Computed values

| Formula | Space group | System | Method | Remark | Surface formation energy [J/m^2] |
|---|---|---|---|---|---|
| terbium aluminum antimonide (Tb6Al3Sb) | Pmc21, orthorhombic | (010) facet | r2SCAN | - | 1.18 |
| W2N3 | Cm | (011) surface | r2SCAN | - | 2.40 |
| TiFe4Si3 | P4/mmm | (101) surface, no spin | r2SCAN | may be polar | 3.03 |
| Ca2MgS3 | Pnma | (101) surface | r2SCAN | - | 0.51 |
| sodium antimonide (NaSb) | P21/c, monoclinic | (10-1) facet | r²SCAN+rVV10 | - | 0.34 |
| niobium tungsten cobalt boride (Nb2WCoB3) | Cmcm, orthorhombic | (001) facet | r2SCAN | - | 3.30 |
| Co2SiB | P21, monoclinic | (101) facet | r2SCAN | - | 1.78 |
| scandium oxide (Sc4O) | Cmce, orthorhombic | (041) facet | r2SCAN | - | 1.24 |